quadruple perovskite GdCu3Fe4O12
functional: r2SCAN+U
shortest Cu–O bond length: 1.86 Å
shortest Fe–O bond length: 2.00 Å
shortest Gd–O bond length: 2.59 Å

PdP2 in C2/c, monoclinic
functional: r2SCAN
nearest-neighbour spacing d(P–P): 2.21 Å
shortest Pd–P bond length: 2.35 Å

Y2CrVO8 in F222
functional: r2SCAN+U
shortest Cr–O bond length: 1.69 Å
shortest V–O bond length: 1.71 Å
shortest Y–O bond length: 2.30 Å

Y2HfS5 in Pnma
functional: r2SCAN
shortest Hf–S bond length: 2.51 Å
shortest Y–S bond length: 2.81 Å

NaLa2TaO6 in P2_1/c, monoclinic
functional: r2SCAN
shortest Ta–O bond length: 1.98 Å
shortest Na–O bond length: 2.33 Å
shortest La–O bond length: 2.37 Å

Zn7P10 in Fdd2, orthorhombic
functional: r2SCAN
nearest-neighbour spacing d(P–P): 2.15 Å
shortest Zn–P bond length: 2.35 Å

FeAlF5 in Immm, orthorhombic
functional: r2SCAN+U
shortest Al–F bond length: 1.78 Å
shortest Fe–F bond length: 1.95 Å

Nb2AlC MAX phase in P6_3/mmc, hexagonal
functional: r2SCAN
shortest Nb–C bond length: 2.18 Å
shortest Nb–Al bond length: 2.87 Å